Simulation summary

* gaseous NiF(iPr-amd), name: (N,N'-diisopropylacetamidinato)fluoronickel: ωB97M-V//ωB97X-D3(BJ) Ni 3d share of the extra electron's orbital in the relaxed anion 92 %, root-mean-square radius of the extra electron's orbital in the relaxed anion 0.9 Å